First-principles data

DFT-r2SCAN predicts that Dy2ZrN3 [No. 164] has a ρ of 9.35 g/cc, an energy relative to the most stable decomposition products of 4 meV per atom and a DOS at EF of 0.18 per eV per atom.
DFT-r2SCAN predicts that MgInGaTe4 [I-4] has a ρ of 4.90 g/cc, an energy relative to the most stable decomposition products of 3 meV per atom and an atomisation energy per atom of 2.91 eV per atom.
r2SCAN+U+rVV10 predicts that NaMn5Br12 [No. 12] has a ρ of 4.28 g/cc and an energy relative to the most stable decomposition products of 23 meV per atom.
DFT-r2SCAN predicts that MgCN2 [R-3m] has a ρ of 2.47 g/cc, an energy relative to the most stable decomposition products of -317 meV per atom and an atomisation energy per atom of 5.48 eV per atom.